First-principles data

* sulvanite-type Cu3TaS4 [P-43m]: r2SCAN formation energy from the elements -0.72 eV per atom
* Sc3PbB [Pm-3m, No. 221]: r²SCAN+rVV10 formation energy from the elements -0.64 eV per atom
* ordered Sr0.75Ca0.25HfO3 [Pm, No. 6]: r²SCAN+rVV10 formation energy from the elements -3.71 eV per atom
* Ta4GeB [P4/mcc, No. 124]: r2SCAN formation energy from the elements -0.52 eV per atom
* Sn5W8O22 [P6_3/m, No. 176]: HSE06 formation energy from the elements -1.80 eV per atom
* BaSrInNbO6 [F-43m, No. 216]: HSE06 formation energy from the elements -2.67 eV per atom
* spinel CdAl2S4 [Fd-3m]: r²SCAN+rVV10 formation energy from the elements -1.15 eV per atom
* Mo3Si4 [I4/mmm]: r2SCAN formation energy from the elements -0.41 eV per atom